Computed values

Compound & Symmetry & Functional & Result \\
\hline
Ag$_2$HgAuI$_6$ & #1 & r2SCAN+rVV10 & first-neighbor distance r(Au–I) 2.68 angstrom; first-neighbor distance r(Hg–I) 2.68 angstrom; first-neighbor distance r(Ag–I) 2.77 angstrom \\
Sc$_3$Pt$_3$CuGe$_2$ & #189 & r²SCAN & first-neighbor distance r(Pt–Ge) 2.54 angstrom; first-neighbor distance r(Pt–Cu) 2.56 angstrom; first-neighbor distance r(Sc–Cu) 2.68 angstrom \\
Ca$_2$YbCu$_2$O$_4$Cl$_2$ & #139 & r2SCAN+U & first-neighbor distance r(Cu–O) 1.95 angstrom; first-neighbor distance r(Yb–O) 2.46 angstrom; first-neighbor distance r(Ca–O) 2.52 angstrom; first-neighbor distance r(Cu–Cl) 2.79 angstrom \\
Hf$_4$O & #148 & r²SCAN & first-neighbor distance r(Hf–O) 2.24 angstrom \\
CoIrCl$_6$ & #1 & r2SCAN+U+rVV10 & first-neighbor distance r(Ir–Cl) 2.32 angstrom; first-neighbor distance r(Co–Cl) 2.42 angstrom \\
AgNiSnS$_4$ & #74 & r²SCAN & first-neighbor distance r(Ni–S) 2.34 angstrom; first-neighbor distance r(Ag–S) 2.44 angstrom; first-neighbor distance r(Sn–S) 2.53 angstrom \\
LaYPTe & #160 & r2SCAN+rVV10 & first-neighbor distance r(Y–P) 2.84 angstrom; first-neighbor distance r(La–P) 2.92 angstrom; first-neighbor distance r(Y–Te) 3.18 angstrom \\
Pr$_2$Co$_2$Al & #15 & r²SCAN & shortest Co–Co bond length 2.30 angstrom; first-neighbor distance r(Co–Al) 2.60 angstrom; first-neighbor distance r(Pr–Co) 2.94 angstrom \\
Sc$_{12}$TiIn$_3$ & #123 & r²SCAN & shortest Sc–Sc bond length 3.17 angstrom; first-neighbor distance r(Sc–In) 3.19 angstrom; first-neighbor distance r(Sc–Ti) 3.19 angstrom \\
NH4MgBr3 & P63 & r2SCAN+rVV10 & first-neighbor distance r(N–H) 1.02 angstrom; first-neighbor distance r(H–Br) 2.41 angstrom; first-neighbor distance r(Mg–Br) 2.66 angstrom \\
La$_2$Pt$_2$Ga & #15 & r²SCAN & first-neighbor distance r(Pt–Ga) 2.68 angstrom; first-neighbor distance r(La–Pt) 3.04 angstrom \\
C$_5$H$_7$NO$_5$S & #14 & r2SCAN+rVV10 & first-neighbor distance r(H–O) 1.00 angstrom; first-neighbor distance r(H–N) 1.03 angstrom; first-neighbor distance r(C–H) 1.08 angstrom; first-neighbor distance r(C–O) 1.32 angstrom; first-neighbor distance r(O–S) 1.45 angstrom \\
YNi$_3$P$_2$ & #12 & r²SCAN & first-neighbor distance r(Ni–P) 2.20 angstrom; first-neighbor distance r(Y–P) 2.86 angstrom \\
Sc2Zn & Cmcm & r²SCAN & first-neighbor distance r(Sc–Zn) 2.83 angstrom \\
C$_{11}$H$_{10}$AuCl$_4$N & #2 & r2SCAN+rVV10 & first-neighbor distance r(N–H) 1.02 angstrom; first-neighbor distance r(H–C) 1.08 angstrom; shortest C–C bond length 1.38 angstrom; first-neighbor distance r(Au–Cl) 2.30 angstrom \\
Rb$_2$SrThS$_4$ & #10 & r2SCAN+rVV10 & first-neighbor distance r(Th–S) 2.76 angstrom; first-neighbor distance r(Sr–S) 2.98 angstrom; first-neighbor distance r(Rb–S) 3.27 angstrom \\
CaThGa$_3$ & #63 & r²SCAN & shortest Ga–Ga bond length 2.45 angstrom; first-neighbor distance r(Ca–Ga) 3.10 angstrom; first-neighbor distance r(Th–Ga) 3.25 angstrom \\
Ba$_3$Ag$_2$Ge$_2$ & #12 & r²SCAN & shortest Ge–Ge bond length 2.57 angstrom; first-neighbor distance r(Ag–Ge) 2.74 angstrom; first-neighbor distance r(Ba–Ag) 3.37 angstrom \\
Ti$_6$CuSb$_2$ & #189 & r²SCAN & first-neighbor distance r(Ti–Cu) 2.47 angstrom; first-neighbor distance r(Ti–Sb) 2.80 angstrom \\
η-Ti$_4$Ni$_2$N & - & r²SCAN & first-neighbor distance r(Ti–N) 2.09 angstrom; first-neighbor distance r(Ti–Ni) 2.46 angstrom \\
SrMn$_2$B$_6$ & #71 & r²SCAN & shortest B–B bond length 1.78 angstrom; first-neighbor distance r(Mn–B) 2.17 angstrom; first-neighbor distance r(Sr–B) 2.91 angstrom \\
C$_{26}$H$_{26}$Br$_2$N$_4$O$_2$ & #2 & r2SCAN+rVV10 & first-neighbor distance r(C–H) 1.08 angstrom; first-neighbor distance r(C–O) 1.22 angstrom; first-neighbor distance r(C–N) 1.32 angstrom; shortest C–C bond length 1.33 angstrom; first-neighbor distance r(C–Br) 1.90 angstrom \\
BaMgIn & Imm2 & r²SCAN & first-neighbor distance r(Mg–In) 3.05 angstrom; first-neighbor distance r(Ba–In) 3.62 angstrom; first-neighbor distance r(Ba–Mg) 3.64 angstrom \\
Ca3IrIn3Sn2 & P-62m & r²SCAN & first-neighbor distance r(Ir–In) 2.86 angstrom; first-neighbor distance r(In–Sn) 2.99 angstrom; first-neighbor distance r(Ca–Ir) 3.03 angstrom \\